Computed values

Crystal	System	Functional	Remark	Result
Si–O bond scission in aqueous SiF$_{3}$-OSiH$_{3}$, a molecular model of SiO$_{2}$, by H2O with the aid of HF	3 extra explicit H2O, [etchant] = 1 M, associative pathway	LC-ωPBE-D3(BJ)/SMD//B3LYP-D4	this method missed its lab check; in ωB97M-V/SMD it lies below a neighboring minimum, so is no barrier from that side	relative free energy of TS3 (2 H transfers, 25 °C, isolated reactants = 0) 28.8 kJ/mol
the aqueous cleavage of the Al-O bond of Al(OH)2(H2O)-OSi(OH)3 (a cluster model of a silicate of Al) by F⁻	3 further explicit waters, etchant at 1 mol/L, a path on which the metal first binds the new group	LC-ωPBE-D3(BJ)/SMD//B3LYP-D4	this method missed its lab check; in ωB97M-V/SMD it lies below a neighboring minimum, so is no barrier from that side; includes the metal's uptake of water; the metal may hold too few waters; forms with a further bridge, which can be much lower, were left out	free energy of the third transition state (Al-O bond breaking) with respect to the isolated reactants at 25 °C -4.2 kJ/mol
Si-Si scission by HF$_{2}$⁻(aq) (Si model cluster: Si(OH)$_{2}$F-SiH$_{3}$)	3 extra explicit H2O, [etchant] = 1 M, associative pathway	r2SCAN-D4/SMD//B3LYP-D4	this method missed its lab check; in ωB97M-V/SMD it lies below a neighboring minimum, so is no barrier from that side	TS3 free energy referenced to the free reactants (H transfer, 25 °C) 21.0 kJ/mol
the aqueous cleavage of the Si-N bond of Si(OH)F2-NHSiH3 (a cluster model of silicon nitride) by HF with H3O⁺	3 further explicit waters, etchant at 1 mol/L, its parts already together, associative path	ωB97M-V/C-PCM//B3LYP-D4	this method missed its lab check; no saddle was found, so a constrained structure stands in for it	free energy of the third transition state (Si-N bond breaking) with respect to the isolated reactants at 25 °C 3.6 kJ/mol
the aqueous cleavage of the Si-O bond of Si(CH=CH2)(OH)2-OSiH3 (a cluster model of a low-k film or a silane's monolayer) by H3PO4	3 further explicit waters, etchant at 1 mol/L, associative path	ωB97M-V/SMD//B3LYP-D4	this method missed its lab check; in ωB97M-V/SMD it lies below a neighboring minimum, so is no barrier from that side	free energy of the third transition state (Si-O bond breaking) with respect to the isolated reactants at 25 °C 64.9 kJ/mol
reaction of the HF$_{2}$⁻ anion with Ga(OH)$_{2}$(H$_{2}$O)–AsH$_{2}$ (model compound for GaAs) that cleaves the Ga–As linkage in water	3 additional explicit water molecules, 1 M etchant, pathway in which the metal first binds the incoming group	PBE0-D3(BJ)/SMD//B3LYP-D4	this method missed its lab check; in ωB97M-V/SMD it lies below a neighboring minimum, so is no barrier from that side; the vibrations don't confirm a saddle; includes the metal's uptake of water; the metal may hold too few waters	free energy of the third transition state (Ga-As bond breaking) with respect to the isolated reactants at 25 °C 15.9 kJ/mol
the aqueous cleavage of the Sn-O bond of Sn(OH)3-OSn(OH)2CH3 (a cluster model of a tin-oxo resist) by HF	3 further explicit waters, etchant at 1 mol/L, a path on which the metal first binds the new group	LC-ωPBE-D3(BJ)/SMD//B3LYP-D4	this method missed its lab check; in ωB97M-V/SMD it lies below a neighboring minimum, so is no barrier from that side; includes the metal's uptake of water; the metal may hold too few waters; forms with a further bridge, which can be much lower, were left out	free energy of the third transition state (Sn-O bond breaking) with respect to the isolated reactants at 25 °C -32.3 kJ/mol
aqueous cleavage of the Sn-O bond of Sn(OH)3-OZn(OH)(H2O)2 (a cluster model of an oxide of In, Ga, Zn or Sn, such as IGZO or ITO) by HF with H3O⁺	reactants plus 3 explicit H2O, preformed etchant complex conc. 1 M, incoming group attaches to the metal first	ωB97M-V/C-PCM//B3LYP-D4	this method missed its lab check; in ωB97M-V/SMD it lies below a neighboring minimum, so is no barrier from that side; includes the metal's uptake of water; the metal may hold too few waters; forms with a further bridge, which can be much lower, were left out	free energy of the third transition state (Sn-O bond breaking) with respect to the isolated reactants at 25 °C -167.5 kJ/mol
the aqueous cleavage of the Si-N bond of Si(NHSiH3)2(OH)-NHSiH3 (a cluster model of silicon nitride) by OH⁻	3 further explicit waters, etchant at 1 mol/L, associative path	r2SCAN-D4/SMD//B3LYP-D4	this method missed its lab check; in ωB97M-V/SMD it lies below a neighboring minimum, so is no barrier from that side	free energy of the third transition state (Si-N bond breaking) with respect to the isolated reactants at 25 °C 38.5 kJ/mol
Si–N bond rupture upon H$_{3}$PO$_{4}$ attack on the silicon nitride model compound Si(NH$_{2}$)$_{3}$-NH$_{2}$ in aqueous media	3 extra explicit H2O, [etchant] = 1 M, associative pathway	DLPNO-CCSD(T)/CBS//B3LYP-D4 plus ωB97M-V/SMD solvation	this method missed its lab check	Gibbs energy ΔG of transition state 3 (silicon–oxygen bond formation) at 25 °C with respect to the reactants at infinite separation -33.3 kJ/mol; G$_{rel}$ of the 4th intermediate (adduct, 25 °C, separated reactants as reference) -72.2 kJ/mol; ΔG(TS4) vs. separated reactants (Si–N cleavage, 25 °C) -38.0 kJ/mol; ΔG of the product complex vs. separated reactants (25 °C) -72.4 kJ/mol
reaction of H$_{3}$PO$_{4}$ with the arsenic-doped oxide model cluster SiF$_{3}$-OAs(OH)$_{2}$ in water that breaks the Si–O bond	3 extra explicit H2O, [etchant] = 1 M, associative pathway	PBE0-D3(BJ)/SMD//B3LYP-D4	this method missed its lab check; in ωB97M-V/SMD it lies below a neighboring minimum, so is no barrier from that side; a structure keeps a stray imaginary mode	TS3 free energy referenced to the free reactants (H transfer, 25 °C) 24.1 kJ/mol
Ga-As bond breaking by H$_{3}$PO$_{4}$(aq) in GaAs modeled as a Ga(OH)$_{2}$(H$_{2}$O)-AsH$_{2}$ cluster	1 further explicit water, etchant at 1 mol/L, a path on which the metal first binds the new group	ωB97M-V/SMD//B3LYP-D4	this method missed its lab check; in ωB97M-V/SMD it lies below a neighboring minimum, so is no barrier from that side; includes the metal's uptake of water; the metal may hold too few waters	free energy of the third transition state (Ga-As bond breaking) with respect to the isolated reactants at 25 °C -15.8 kJ/mol
Si–O bond scission in aqueous Si(OH)F$_{2}$-OSi(OH)$_{3}$, a molecular model of SiO$_{2}$, by H2O with the aid of H$_{3}$PO$_{4}$	3 extra explicit H2O, [etchant] = 1 M, associative pathway	LC-ωPBE-D3(BJ)/SMD//B3LYP-D4	this method missed its lab check; in ωB97M-V/SMD it lies below a neighboring minimum, so is no barrier from that side	TS3 free energy referenced to the free reactants (H transfer, 25 °C) 40.4 kJ/mol
Ge–H bond scission by OH⁻(aq) in the SiGe model cluster GeH(SiH$_{3}$)F–H	3 extra explicit H2O, [etchant] = 1 M, associative pathway	ωB97M-V/C-PCM//B3LYP-D4	this method missed its lab check; in ωB97M-V/SMD it lies below a neighboring minimum, so is no barrier from that side	TS3 free energy referenced to the free reactants (H transfer, 25 °C) 87.7 kJ/mol
cleavage of the Si–N bond by aqueous F⁻ in the Si(CH$_{3}$)(OH)$_{2}$-NHSiH$_{3}$ cluster model of SiCN	3 extra explicit H2O, [etchant] = 1 M, associative pathway	r2SCAN-D4/SMD//B3LYP-D4	this method missed its lab check; in ωB97M-V/SMD it lies below a neighboring minimum, so is no barrier from that side	ΔG(isolated reactants → TS3) at 25 °C with Si-N bond breaking and H transfer in TS3 56.3 kJ/mol
the aqueous cleavage of the P-O bond of PH(O)(OCH2CH3)-OCH2CH3 by acid hydrolysis with H3O⁺	3 further explicit waters, etchant at 1 mol/L, associative path	ωB97M-V/C-PCM//B3LYP-D4	this method missed its lab check; in ωB97M-V/SMD it lies below a neighboring minimum, so is no barrier from that side; probably too high, as the hydronium must stay beside the bond	ΔG(isolated reactants → TS3) at 25 °C with P-O bond breaking and H transfer in TS3 98.8 kJ/mol
aqueous cleavage of the Si-N bond of Si(NH2)2-NH in the ring Si(NH2)2NH(SiH2NH) (a cluster model of silicon nitride) by F⁻	3 extra explicit H2O, [etchant] = 1 M, associative pathway	PBE0-D3(BJ)/SMD//B3LYP-D4	this method missed its lab check; in ωB97M-V/SMD it lies below a neighboring minimum, so is no barrier from that side	ΔG(isolated reactants → TS3) at 25 °C with Si-N bond breaking and H transfer in TS3 16.7 kJ/mol
Ge–O scission in GeH$_{3}$-OH by HF(aq)	3 extra explicit H2O, [etchant] = 1 M, associative pathway	r2SCAN-D4/SMD//B3LYP-D4	this method missed its lab check; no saddle was found, so a constrained structure stands in for it	free energy of the third transition state (Ge-O bond breaking) with respect to the isolated reactants at 25 °C 17.0 kJ/mol
Si–N bond cleavage in Si(NHSiH$_{3}$)$_{2}$(OH)-NHSiH$_{3}$ (a silicon nitride cluster model) by OH⁻ with N(CH$_{3}$)$_{4}$⁺ in aqueous solution	with 3 extra water molecules treated explicitly, 1 mol L⁻¹ preassembled etchant, via an associative pathway	PBE0-D3(BJ)/SMD//B3LYP-D4	this method missed its lab check; in ωB97M-V/SMD it lies below a neighboring minimum, so is no barrier from that side	free energy of the third transition state (Si-N bond breaking) with respect to the isolated reactants at 25 °C 44.7 kJ/mol
HF-induced splitting of SiF$_{3}$-OSi(OH)F$_{2}$ (SiO$_{2}$ model cluster) at its Si–O bond with H$_{3}$O⁺ as co-reactant under aqueous conditions	with 3 extra water molecules treated explicitly, 1 mol L⁻¹ preassembled etchant, via an associative pathway	r2SCAN-D4/SMD//B3LYP-D4	this method missed its lab check; in ωB97M-V/SMD it lies below a neighboring minimum, so is no barrier from that side	TS3 free energy referenced to the free reactants (H transfer, 25 °C) 20.1 kJ/mol; ΔG(TS4) vs. separated reactants (Si–O cleavage, 25 °C) 35.3 kJ/mol
aqueous cleavage of the Si-O bond of Si(C3H7)(OH)2-OSiH3 (a cluster model of a low-k film or a silane's monolayer) by HF with H3O⁺	with 3 extra water molecules treated explicitly, 1 mol L⁻¹ preassembled etchant, via an associative pathway	LC-ωPBE-D3(BJ)/SMD//B3LYP-D4	this method missed its lab check; in ωB97M-V/SMD it lies below a neighboring minimum, so is no barrier from that side	free energy of the third transition state (Si-O bond breaking) with respect to the isolated reactants at 25 °C 55.0 kJ/mol
Si–H bond scission by OH⁻(aq) in the SiGe model cluster SiH$_{2}$(GeH$_{3}$)–H	3 extra explicit H2O, [etchant] = 1 M, associative pathway	r2SCAN-D4/SMD//B3LYP-D4	this method missed its lab check; in ωB97M-V/SMD it lies below a neighboring minimum, so is no barrier from that side	TS3 free energy referenced to the free reactants (H transfer, 25 °C) 39.5 kJ/mol
the aqueous cleavage of the W-O bond of WO2(OH)-OWO2OH (a cluster model of WO3) by HCl	3 further explicit waters, etchant at 1 mol/L, its parts already together, a path on which the metal first binds the new group	r2SCAN-D4/SMD//B3LYP-D4	this method missed its lab check; no saddle was found, so a constrained structure stands in for it; in ωB97M-V/SMD it lies below a neighboring minimum, so is no barrier from that side; includes the metal's uptake of water; the metal may hold too few waters; forms with a further bridge, which can be much lower, were left out	free energy of the third transition state (W-O bond breaking) with respect to the isolated reactants at 25 °C 8.6 kJ/mol
breaking of the Si-N bond by OH⁻(aq) in SiN_x modeled as the cluster SiH(OH)$_{2}$-NHSiH$_{3}$	3 extra explicit H2O, [etchant] = 1 M, associative pathway	PBE0-D3(BJ)/SMD//B3LYP-D4	this method missed its lab check; in ωB97M-V/SMD it lies below a neighboring minimum, so is no barrier from that side	free energy of the third transition state (Si-N bond breaking) with respect to the isolated reactants at 25 °C 35.2 kJ/mol